compound	method	remark	shift in threshold voltage [V]	thickness increase [Å]	energy relative to the crystalline oxide, normalised per cation [eV]
amorphous SiO2/largely crystalline HfO2 with an oxide layer of 75% Sn and 25% Y	DFT-r2SCAN	a learned potential made the glass	-0.056	2.720	0.579
SiO2(amorphous)/HfO2(largely crystalline) with a layer of 50% La–50% Y mixed oxide	DFT-r2SCAN	a learned potential made the glass	-0.470	2.776	-0.273
SiO2(amorphous)/HfO2(largely crystalline) with a layer of 75% Li–25% Eu mixed oxide	DFT-r2SCAN	a learned potential made the glass	-0.708	1.390	-0.577
amorphous SiO2/largely crystalline HfO2 with an oxide layer of 75% Li and 25% Sr	DFT-r2SCAN	a learned potential made the glass	-1.035	1.340	-0.854
SiO2(amorphous)/HfO2(largely crystalline) with a layer of 75% W–25% Sr mixed oxide	DFT-r2SCAN	a learned potential made the glass	-0.501	3.913	-0.457
SiO2(amorphous)/HfO2(largely crystalline) with a layer of 75% Pr–25% Sc mixed oxide	DFT-r2SCAN	a learned potential made the glass	-0.651	2.614	-0.322
SiO2(amorphous)/HfO2(largely crystalline) with a layer of 50% Sr–50% V mixed oxide	DFT-r2SCAN	a learned potential made the glass	-0.648	3.030	-0.946
SiO2(amorphous)/HfO2(largely crystalline) with a layer of 75% In–25% Ho mixed oxide	DFT-r2SCAN	a learned potential made the glass	-0.193	2.417	0.260
SiO2(amorphous)/HfO2(largely crystalline) with a layer of 75% La–25% Li mixed oxide	DFT-r2SCAN	a learned potential made the glass	-0.738	2.410	-0.612
amorphous SiO2/largely crystalline HfO2 with an oxide layer of Al, at 3.6×10¹⁴ cations/cm²	DFT-r2SCAN	a learned potential made the glass; this method failed its lab check	0.254	1.008	0.476
SiO2(amorphous)/HfO2(largely crystalline) with a layer of 75% Dy–25% Tl mixed oxide	DFT-r2SCAN	a learned potential made the glass	-0.504	2.560	-0.243
amorphous SiO2/largely crystalline HfO2 with an oxide layer of 50% Mg and 50% Sc, at 10.9×10¹⁴ cations/cm²	DFT-r2SCAN	a learned potential made the glass; this method failed its lab check	-0.558	2.678	0.165
SiO2(amorphous)/HfO2(largely crystalline) with a layer of 75% Y–25% W mixed oxide	DFT-r2SCAN	a learned potential made the glass	-0.401	3.010	-0.084
SiO2(amorphous)/HfO2(largely crystalline) with a layer of 75% Li–25% Ga mixed oxide	DFT-r2SCAN	a learned potential made the glass	-0.715	1.248	-0.476
SiO2(amorphous)/HfO2(largely crystalline) with a layer of 75% Sc–25% Ag mixed oxide	DFT-r2SCAN	a learned potential made the glass	-0.388	2.094	0.222
SiO2(amorphous)/HfO2(largely crystalline) with a layer of 50% Ce–50% Mg mixed oxide	DFT-r2SCAN	a learned potential made the glass	-0.422	2.214	0.293
SiO2(amorphous)/HfO2(largely crystalline) with a layer of 50% Ag–50% Tl mixed oxide	DFT-r2SCAN	a learned potential made the glass	-0.949	2.260	-0.414
SiO2(amorphous)/HfO2(largely crystalline) with a layer of 50% Na–50% Nb mixed oxide	DFT-r2SCAN	a learned potential made the glass	-1.181	2.511	-0.787
SiO2(amorphous)/HfO2(largely crystalline) with a layer of 50% B–50% Mg mixed oxide	DFT-r2SCAN	a learned potential made the glass	-0.230	1.833	0.090
a-SiO2/mostly crystalline HfO2 interface with a 50/50 Ge/Lu mixed-oxide layer at 10.9×10¹⁴ cations per cm²	DFT-r2SCAN	a learned potential made the glass; this method failed its lab check	-0.181	3.821	0.183
SiO2(amorphous)/HfO2(largely crystalline) with a layer of 75% Sn–25% Al mixed oxide	DFT-r2SCAN	a learned potential made the glass	0.015	2.639	0.738
SiO2(amorphous)/HfO2(largely crystalline) with a layer of 75% Ge–25% Ta mixed oxide	DFT-r2SCAN	a learned potential made the glass	-0.209	2.916	0.336
SiO2(amorphous)/HfO2(largely crystalline) with a layer of 75% Pb–25% Sr mixed oxide	DFT-r2SCAN	a learned potential made the glass	-1.010	2.920	-0.568
SiO2(amorphous)/HfO2(largely crystalline) with a layer of 75% Ti–25% Sn mixed oxide	DFT-r2SCAN	a learned potential made the glass	-0.150	2.549	0.380
a-SiO2/mostly crystalline HfO2 interface with a 50/50 In/Li mixed-oxide layer at 3.6×10¹⁴ cations per cm²	DFT-r2SCAN	a learned potential made the glass; this method failed its lab check	-0.477	0.856	-0.112
SiO2(amorphous)/HfO2(largely crystalline) with a layer of 75% Ge–25% Ca mixed oxide	DFT-r2SCAN	a learned potential made the glass	-0.260	2.516	-0.003
amorphous SiO2/largely crystalline HfO2 with a layer of Ra oxide	DFT-r2SCAN	a learned potential made the glass	-1.057	3.663	-1.323
SiO2(amorphous)/HfO2(largely crystalline) with a layer of 75% B–25% Hg mixed oxide	DFT-r2SCAN	a learned potential made the glass	-0.563	2.294	0.100
a-SiO2/mostly crystalline HfO2 interface with a 50/50 Nd/Sc mixed-oxide layer at 3.6×10¹⁴ cations per cm²	DFT-r2SCAN	a learned potential made the glass; this method failed its lab check	-0.239	1.202	-0.201
SiO2(amorphous)/HfO2(largely crystalline) with a layer of 50% Ca–50% Sm mixed oxide	DFT-r2SCAN	a learned potential made the glass	-0.645	2.426	-0.474
SiO2(amorphous)/HfO2(largely crystalline) with a layer of 75% Ta–25% Li mixed oxide	DFT-r2SCAN	a learned potential made the glass	-0.517	2.715	-0.029
SiO2(amorphous)/HfO2(largely crystalline) with a layer of 50% Be–50% Cs mixed oxide	DFT-r2SCAN	a learned potential made the glass	-1.373	2.528	-0.844